| crystal | space group | functional | result |
|---|---|---|---|
| silicon(IV) chloride (SiCl4) | P2_1/c | r2SCAN+rVV10 | ΔE(VB1–VB2) 0.00 eV |
| Fe6Co | R-3 | r²SCAN | zz component of the Fe electric-field-gradient tensor in its principal axis system -1.01 ×10²¹ V/m²; EFG asymmetry parameter η at the Fe site 0.51; zz component of the Co electric-field-gradient tensor in its principal axis system 2.21 ×10²¹ V/m²; EFG asymmetry parameter η at the Co site 0.00; size of the Co NMR quadrupolar coupling C_Q 22.4 MHz; highest Co NQR frequency 4.80 MHz |
| C15H10N2OS | P-1 | r2SCAN+rVV10 shifted to the HSE06 gap | n_∞ 1.89; electronic dielectric constant 3.58; refractive index n (λ = 589 nm) 2.00; static electronic birefringence 0.481; refractive-index anisotropy at 589 nm 0.611; Abbe number 8.9 |
| Ag4FO | P2/m | HSE06 | magnitude of the largest O magnetic moment within atomic spheres 0.13 μ_B |